Simulation summary

amorphous SiO2 with 4.1 OH per nm², tris(tert-butoxy)(hydroxy)silane adsorbed, 1.45 nm² cell | r2SCAN+rVV10 (remark: one patch of a glass that a learned potential made; the slab has a lower form) | change in surface dipole moment per simulation cell upon adsorption (positive when its positive end faces outward) 0.32 e Å | shift in the adsorption energy due to zero-point vibrations 0.05 eV | harmonic adsorption entropy at 250 °C and 1 bar -227 J/(mol K)
amorphous Si3N4 with 4.3 NH2 and 4.3 NH per nm², (diethylamino)trimethylsilane adsorbed, 1.16 nm² cell | r2SCAN+rVV10 (remark: one patch of a glass that a learned potential made; the slab has a lower form) | change in surface dipole moment per simulation cell upon adsorption (positive when its positive end faces outward) 0.06 e Å | shift in the adsorption energy due to zero-point vibrations 0.04 eV | harmonic adsorption entropy at 250 °C and 1 bar -191 J/(mol K)
clean tungsten (110) surface, H2O adsorbed on a full inhibitor layer of butanal (bound by butanal → C4H7O* + ½ H2; 4.0 per nm²), 1.48 nm² cell | r2SCAN+rVV10 | change in surface dipole moment per simulation cell upon adsorption (positive when its positive end faces outward) 0.06 e Å | adsorbate-induced work function shift -0.07 eV | shift in the adsorption energy due to zero-point vibrations 0.13 eV | harmonic adsorption entropy at 250 °C and 1 bar -167 J/(mol K)
TiN(111), with a full layer of O in the places of the next N, and H on one O in three, carrying the product of O-H* + MoO2Cl2 → O-MoO2Cl* + HCl, H2 adsorbed, 0.93 nm² cell | r2SCAN+rVV10 (remark: includes a surface proton's move) | change in surface dipole moment per simulation cell upon adsorption (positive when its positive end faces outward) 0.14 e Å | adsorbate-induced work function shift -0.28 eV | shift in the adsorption energy due to zero-point vibrations 0.07 eV | harmonic adsorption entropy at 250 °C and 1 bar -96 J/(mol K)
a-HfO2 with an OH site density of 6.7 sites/nm², trimethylamine adsorbed, 1.19 nm² cell | r2SCAN+rVV10 (remark: one patch of a glass that a learned potential made) | change in surface dipole moment per simulation cell upon adsorption (positive when its positive end faces outward) 0.26 e Å | shift in the adsorption energy due to zero-point vibrations 0.09 eV | harmonic adsorption entropy at 250 °C and 1 bar -171 J/(mol K)
a-Al2O3 with an OH site density of 7.2 sites/nm², MoCl5 adsorbed, 1.11 nm² cell | r2SCAN+rVV10 (remark: includes a rearrangement of the surface; one patch of a glass that a learned potential made; the reference surface relaxed to a lower form; the slab has a lower form) | change in surface dipole moment per simulation cell upon adsorption (positive when its positive end faces outward) -1.11 e Å | shift in the adsorption energy due to zero-point vibrations 0.02 eV | harmonic adsorption entropy at 250 °C and 1 bar -188 J/(mol K)